Calculated properties

| Compound | Symmetry | Case | Functional | Remark | Result |
|---|---|---|---|---|---|
| cubic scandium oxide | - | Sb at the Sc position, site 8a, first shell 6 × O at 2.12 Å on average, μ<sub>i</sub> = μ<sub>i</sub>(elemental) | r2SCAN with HSE06 band edges | not checked against measurements | defect formation energy with E<sub>F</sub> halfway between the VBM and CBM 6.50 eV; favored charge state for the Fermi level at the gap center 2 e |
| rhombohedral germanium telluride | - | Ru at the Ge position, chemical potentials referenced to the elemental phases | hybrid DFT (HSE06) | a hybrid suits this metal reservoir poorly; not checked against measurements | defect formation energy with E<sub>F</sub> halfway between the VBM and CBM 0.40 eV; favored charge state for the Fermi level at the gap center 0.00 e; E<sub>form</sub> at the VBM (q = 0) 0.40 eV; E<sub>form</sub> at the VBM (q = -3) 1.67 eV; E<sub>form</sub> at the VBM (q = -4) 2.33 eV |
| monoclinic ordered Sc<sub>0.125</sub>Al<sub>0.875</sub>N | Cm, no. 8 | Mo at the Sc position, ordered structure, atoms exchanged with the bulk elements | r2SCAN with HSE06 band edges | not checked against measurements | defect formation energy with E<sub>F</sub> halfway between the VBM and CBM 4.10 eV; favored charge state for the Fermi level at the gap center 1 e |
| gamma-indium monoselenide | - | Cu interstitial defect, chemical potentials referenced to the elemental phases | r2SCAN+rVV10 with HSE06 band edges | a lower state may be missing; not checked against measurements | defect formation energy with E<sub>F</sub> halfway between the VBM and CBM 0.99 eV; favored charge state for the Fermi level at the gap center 1 e |